Simulation summary

LDA+U gives YFeB2O6 (R-3) (remark: not the ground state) a largest on-site spin moment of 4.307 μB.